DFT results

β-silicon nitride, interstitial H atom neighboring P replacing Si, spin-polarized, total moment 1 μB at charge state -1 and 0 μB at charge state -2 | r2SCAN meta-GGA (remark: it has rearranged away from the named sites; one charge is never the lowest (negative U); from an extrapolated curve; such barriers missed their lab check, and real ones can be far lower) | classical capture barrier from the configuration-coordinate curves (hole capture at charge -2): 1.85 eV
Si(100)-(2×1), with one H on each dimer atom, band of the symmetric C-H stretch of CH3 bonded to O (2 modes per cell) at the reacting site after the step Si-H* + Si(nPr)(OMe)3 → Si-Si(nPr)(OMe)2* + MeOH, 1.2 nm² cell | DFT (PBEsol) (remark: not checked against measurements; the product may have lower forms; rough, from few k-points) | infrared intensity (per cell, summed over both in-plane directions): 130 km/mol